DFT results

The neutral O vacancy (V_O) (next to 2 Ga) in InGa2AlO6 (space group Cm) (30-atom simulation cell, with respect to the elemental phases) was studied in GGA-PBEsol, where its formation energy equals 4.0 eV. Within r²SCAN, a neutral Sb vacancy (site 3 of 3) in In2Ga2AsSb3 (space group P1) (32-atom cell, from the pure elements) (remark: doubtful) is found to have a formation energy of 2.7 eV.